According to PBEsol, L12 TiCo3 in Pm-3m ((110) plane strained biaxially by +2.4%, remaining dimensions unchanged) (remark: without LO-TO splitting) has a top zone-centre optical mode of 275 cm^-1.
According to r²SCAN, Ga2AlAs3 in I-4m2 (P = 1 GPa) (remark: without LO-TO splitting) has a top zone-centre optical mode of 386 cm^-1.
According to HSE06, ordered Cd0.2Zn0.8O in R3m (remark: without LO-TO splitting) has a top zone-centre optical mode of 593 cm^-1.
At the PET-OMat-S (machine-learned potential) level, TiMoGeC3 in P3m1 (on the lattice of TiMoSiC3) (remark: without LO-TO splitting) shows a top zone-centre optical mode of 751 cm^-1.
According to r²SCAN, CuYTe2 in I-42d (remark: without LO-TO splitting) has a top zone-centre optical mode of 181 cm^-1.
At the HSE06 level, CsNaTe in P-6m2 (remark: without LO-TO splitting) shows a top zone-centre optical mode of 181 cm^-1.
According to PBEsol, InAl2NAs2 in P3m1 ((0001) in-plane biaxial strain of -0.5%) (remark: without LO-TO splitting) has a top zone-centre optical mode of 672 cm^-1.
At the PBEsol level, WRh4Al3 in P4/mmm (remark: without LO-TO splitting) shows a top zone-centre optical mode of 401 cm^-1.
According to rVV10, Sr2NiI6 in C2/m (remark: without LO-TO splitting) has a top zone-centre optical mode of 199 cm^-1.
At the PBEsol level, PtBiTe in Pmn21 (+2.4% [001] uniaxial strain) (remark: without LO-TO splitting) shows a top zone-centre optical mode of 158 cm^-1.
At the HSE06 level, BaAgO4 in P-1 (remark: without LO-TO splitting) shows a top zone-centre optical mode of 1278 cm^-1.
According to HSE06, Ti4Ga3Hg in I4/mmm (lattice fixed to that of Ti4Cu3Hg) (remark: without LO-TO splitting) has a top zone-centre optical mode of 340 cm^-1.
According to PET-OMat-S (machine-learned potential), LuWO4 in Cmmm (remark: without LO-TO splitting) has a top zone-centre optical mode of 785 cm^-1.
At the HSE06 level, LaSeO3Cl in P21/m (remark: without LO-TO splitting) shows a top zone-centre optical mode of 884 cm^-1.
At the r²SCAN level, TaCr2Mn in F-43m ((111) in-plane biaxial strain of +1.2%) (remark: without LO-TO splitting) shows a top zone-centre optical mode of 291 cm^-1.
According to r²SCAN, Li3PTe4 in I-42m (remark: without LO-TO splitting) has a top zone-centre optical mode of 362 cm^-1.
At the PBEsol level, Mg2Pd3Sb in P-3m1 (remark: without LO-TO splitting) shows a top zone-centre optical mode of 264 cm^-1.
According to PET-OMAD-S (machine-learned potential), BiTeS in C2/m (+3.6% axial strain along [010] at fixed cross-section) (remark: without LO-TO splitting) has a top zone-centre optical mode of 197 cm^-1.
At the r²SCAN level, Mg6S5Se in C2/m (remark: without LO-TO splitting) shows a top zone-centre optical mode of 362 cm^-1.
At the PET-OMAD-S (machine-learned potential) level, Ta5V2 in R-3m (remark: without LO-TO splitting) shows a top zone-centre optical mode of 202 cm^-1.
At the PBEsol level, CsRbNa2Se2 in P4mm (remark: without LO-TO splitting) shows a top zone-centre optical mode of 193 cm^-1.
At the EAM (force field) level, PtAl4 in R-3m (on the lattice of NiAl4) (remark: without LO-TO splitting) shows a top zone-centre optical mode of 315 cm^-1.
According to rigid-ion Morse (force field), MgSc2GeO6 in P-3m1 (remark: without LO-TO splitting) has a top zone-centre optical mode of 925 cm^-1.
At the PBEsol level, TiNiGe in Pnma ((001) in-plane biaxial strain of +0.75%) (remark: without LO-TO splitting) shows a top zone-centre optical mode of 312 cm^-1.